DFT results

According to ωB97X-D3(BJ), gaseous Zr(SH)3⁻ (singlet, rearranged, anion of: tris(sulfanyl)zirconium) has a net Hirshfeld charge on the Zr atom of 0.32 e.

According to r2SCAN-D4/SMD//B3LYP-D4 with 12 explicit outer waters, the loss of H⁺ from the C₃H₅N₂⁺ cation to give neutral C₃H₄N₂ in water (ligand, in any protonation state: pyrazole) (remark: the method's mean absolute error on like measurements is 2.0 log units; a structure keeps a stray imaginary mode) has an acidity constant pK_a at 25 °C of 1.7.

At the DFT-r2SCAN level, cleavage fracture on (100) planes in AlRh in Pm3̄m (split across an interplanar gap of 1.49 Å, exposing aluminum on one face and rhodium on the opposite face) (remark: r2SCAN probably overstates the clean faces' magnetism) shows a decohesion stress at 1.05 Å opening without atomic relaxation of 30.5 GPa, a decohesion stress at 1.4 Å opening without atomic relaxation of 23.8 GPa, a decohesion stress at 1.9 Å opening without atomic relaxation of 15.5 GPa, a decohesion stress at 2.6 Å opening without atomic relaxation of 8.09 GPa and a decohesion stress at 3.6 Å opening without atomic relaxation of 2.34 GPa.

At the DFT-HSE06 level, vanadium on W's site in free-standing monolayer WS2 (2H) under 2% biaxial compression (remark: a hybrid suits the metal reservoir poorly; a lower bound, as the guest's own compounds aren't counted; not checked against measurements) shows a formation energy in charge state 0, W-rich conditions, with V in equilibrium with bcc V of 0.06 eV and a formation energy in charge state 0, S-rich conditions, with V in equilibrium with bcc V of -2.64 eV.

According to r2SCAN+rVV10, a free-standing (101) film of 8 cation layers cut from polar orthorhombic (Pca21) ZrO2 (polar axis c, with 4 H2O taken up on each face per 37 Å² cell) (remark: not checked against measurements; it may have no barrier to the lower form; only metastable) has an effective coordination number in cation layer 7, counted from the positively polarized surface of 6.7 and an effective coordination number in cation layer 8, counted from the positively polarized surface of 6.5.

At the RPBE on PBEsol geometries level, iron replacing copper at the 60-degree (1/2)⟨110⟩ dislocation in Cu in Fm3̄m (Burgers vector b = 1/2⟨110⟩, ξ = ⟨110⟩, glide on (111), linear defect density of 1 per 7.6 Å) (remark: the same calculation in r2SCAN missed its lab check; only the best place tried, as it's hardly bound or is repelled) shows an Eb to the dislocation, positive if attractive of 0.02 eV.

At the PBE0-D3(BJ) on r2SCAN+rVV10 geometries level, one Ar atom in Ta₂O₅ (amorphous) (most favorable site in one cell, center to nearest glass atom 3.22 Å before insertion, shortest contact after insertion 3.23 Å for Ar–O) (remark: not checked against measurements; a learned potential made the glass) shows a gas insertion energy E_ins (w.r.t. the free gas, negative for binding) of -0.29 eV.

At the rev-vdW-DF2 level, O3 adsorbed on Ni(111) (remark: a stray imaginary mode, so a lower structure may lie near; some starts fell apart, so it may be short-lived) shows a shortest O–Ni bond length between adsorbate and surface of 1.89 Å and a max. O-O bond length (adsorbate) of 1.48 Å.